Simulation summary

| compound | symmetry | case | theory | remark | result |
|---|---|---|---|---|---|
| RuAl7 | #65 | - | DFT-HSE06 | - | DOS within ~0.2 eV of EF 0.392 states/eV per atom |
| CsKIn2Pb2 | #99 | strained +2.25% in shear between [100] and [001] | r2SCAN+rVV10 | doubtful | DOS within ~0.2 eV of EF 0.175 states/eV per atom |
| Cu2Br3Cl | #6 | - | rVV10 | - | DOS within ~0.2 eV of EF 0.631 states/eV per atom; degree of spin polarisation around EF -5.82 %; Hill-averaged shear modulus GH 9.21 GPa; E_Hill 24.16 GPa; largest on-site spin moment 0.368 μB; ν (Hill average) 0.312 |
| Co2C | #58 | uniaxial strain ∥ [100]: -1.2% | DFT (LDA) | - | DOS within ~0.2 eV of EF 0.915 states/eV per atom |
| La2PSb | #123 | at the lattice parameters of La2AsSb | DFT (LDA) | - | DOS within ~0.2 eV of EF 0.121 states/eV per atom |
| Cu3BiSe4 | #12 | - | HISS | - | DOS within ~0.2 eV of EF 0.296 states/eV per atom |
| MnFeSe2 | P-4m2 | - | DFT-HSE06 | - | DOS within ~0.2 eV of EF 0.205 states/eV per atom; degree of spin polarisation around EF 96.88 %; largest on-site spin moment 4.002 μB |
| Ta3ZrW2 | #123 | uniaxial strain ∥ [001]: +3% | r2SCAN+SOC | - | DOS within ~0.2 eV of EF 0.906 states/eV per atom; energy relative to the unstrained structure 8.744 meV per atom; uniaxial stress (+ tensile, − compressive) 5.191 GPa |
| Sc2RuNi | P4/mmm | - | AM05 | - | DOS within ~0.2 eV of EF 0.415 states/eV per atom |
| HfGeS2 | #166 | - | r2SCAN+SOC | - | DOS within ~0.2 eV of EF 0.434 states/eV per atom; ⟨vF⟩ 6.570 10⁵ m/s |
| Ti2LiSb3 | P-4m2 | on the lattice of Ti2ZnSb3 | DFT-r2SCAN | - | DOS within ~0.2 eV of EF 0.612 states/eV per atom; directionally averaged bare plasma frequency 2.320 eV; ab-plane unscreened plasma frequency 2.613 eV; bare c-axis plasma frequency ωp,c 1.581 eV; mean ρ0 × λ over crystal directions 27.82 10⁻¹⁶ Ω m²; resistivity–mean free path product in the basal plane 23.66 10⁻¹⁶ Ω m² |
| Y2SiAlC | P4/mmm | - | vdW-DF2 | - | DOS within ~0.2 eV of EF 0.485 states/eV per atom |
| Sc4SnO2Se | #187 | - | DFT (LDA) | - | DOS within ~0.2 eV of EF 0.385 states/eV per atom |
| ScAl2 | P6/mmm | - | r2SCAN-L | - | DOS within ~0.2 eV of EF 0.371 states/eV per atom; ⟨vF⟩ 5.746 10⁵ m/s |
| Hf2PdGa | #225 | - | DFT-r2SCAN | - | DOS within ~0.2 eV of EF 1.178 states/eV per atom; directionally averaged bare plasma frequency 3.903 eV; mean ρ0 × λ over crystal directions 9.263 10⁻¹⁶ Ω m² |
| Ti2CuAl | #47 | - | DFT-r2SCAN | - | DOS within ~0.2 eV of EF 0.862 states/eV per atom; ⟨vF⟩ 3.324 10⁵ m/s; directionally averaged bare plasma frequency 4.720 eV; mean ρ0 × λ over crystal directions 9.213 10⁻¹⁶ Ω m² |